DFT results

Calculations on WGeSi (Cm) ((001) biaxial strain, ε = +2%) with PET-OMat-S (machine-learned potential) yield a mean atomic volume of 15.0 Å³/atom. Calculations on PbHgTe2 (R3m) with r2SCAN+D3(BJ) yield a m_e* of 0.28 m_0. Calculations on CuKH₃ (Pm3̄m) (with the lattice vectors of KCrH₃) with LDA (remark: without LO-TO splitting) yield a maximum zone-center phonon frequency (no LO-TO splitting) of 937 cm⁻¹. Calculations on Ni₄GeSi₃ (R3) ((101̄0) biaxial strain, ε = -1.5%) with GGA-PBE yield a cell length c of 7.895 Å, a D_calc of 6.874 g/cm3, a mean nearest-neighbour distance of 2.376 Å, a shortest Ge–neighbor distance in the first coordination shell of 2.421 Å, a longest Ge bond length in the first coordination shell of 2.512 Å and a strain perpendicular to the (101̄0) plane of 1.758 %. Calculations on WRuSi (P-62m) with GGA-PBE yield a calculated band gap E_g of 0.00 eV. Calculations on NaKSe (P4/nmm) (with the lattice vectors of NaAgSe) with GGA-PBEsol yield a m_e* of 0.31 m_0. Calculations on Cu₂Ni (Fm3̄m) with optB86b-vdW yield a G_VRH of 7.64 GPa, a Young's modulus (Voigt–Reuss–Hill average) of 22.46 GPa, a stiffness matrix element C11 of 129.6 GPa, a stiffness matrix element C12 of 122.6 GPa, a stiffness matrix element C44 of 12.86 GPa and a Voigt-Reuss-Hill Poisson ratio ν_VRH of 0.470. Calculations on CdHg2Se3 (P3m1) with WC yield a mean atomic volume of 29.5 Å³/atom. With GGA-PBEsol, we obtain for GaInN₂ (Cm) (-0.5% uniaxial deformation along [010]) an a-axis length of 22.66 Å, a lattice constant b of 3.332 Å, a cell length c of 5.843 Å, a D_calc of 6.621 g/cm3, a mean nearest-neighbour distance of 2.001 Å and a shortest N–neighbor distance in the first coordination shell of 1.917 Å. With GGA-PBE, we obtain for SnGeSiN₄ (Pm) (+4.5% biaxial strain parallel to (100), zero out-of-plane strain) a m_e* of 0.19 m_0. Calculations on RuSi (ruthenium monosilicide) (P6₃/mmc) with r²SCAN yield a mean atomic volume of 14.1 Å³/atom. Calculations on GeSi₇ (Amm2) with GFN1-xTB (tight binding) yield a calculated band gap E_g of 0.25 eV.